Calculated properties

UP2S7 (space group Fddd); r²SCAN+rVV10; hole mass (along c): 3.1 m_e; hole mass (along b): 3.6 m_e; hole mass (along a): 5.3 m_e
Ca4Bi6O13 (space group No. 38); DFT (r2SCAN); hole mass (along b): 0.83 m_e; hole mass (along c): 1.9 m_e; hole mass (along a): 2.8 m_e